- Ni₂SSe₃ (space group C2/m, No. 12), two-dimensional (2D) nanosheet, 1 layer: LDA (remark: doubtful: it includes the strain energy of another functional's geometry) formation energy -0.19 eV per atom
- Cu3AgPb2Te6 (space group P1): PBEsol density of states within about 0.4 eV of the Fermi level 0.522 states/eV per atom, energy of mixing from Cu2PbTe3 and Ag2PbTe3 in the Imm2 structure 0.659 meV/atom
- Ti4Ru5Al (space group P4/mmm), Hf substituting for Ti (14-fold site), 12.5% Hf: HSE06 density of states within about 0.4 eV of the Fermi level 0.193 states/eV per atom
- Mn3SiGe (space group R-3m): r2SCAN formation energy -0.12 eV per atom
- Fe₂Mn₂Ni₆PdPt₅ (space group Fmm2, No. 42): PBEsol density 13.59 g/cm³, mean distance to the nearest neighbour 2.554 Å, lattice constant a 7.308 Å, lattice constant b 7.424 Å, lattice constant c 14.91 Å, mean distance from Pt to its 12 nearest neighbours 2.635 Å
- cadmium mercury zinc telluride Cd₂HgZnTe₄ (space group Amm2, No. 38), copper substitutional on zinc (Cu(Zn)), 1 in 4: r2SCAN (remark: doubtful) substitution energy 1.28 eV
- AlAsB₂P₂, slab cut parallel to the (100) plane, about 9 Å thick (on the ordered crystal's own axes), with N for the outermost As: PBEsol work function 4.84 eV
- hafnium zirconium niobium nitride HfZrNb₂N₄ (space group P3m1, No. 156): PET-MAD-S 1.6 (machine-learned potential) formation energy -1.64 eV per atom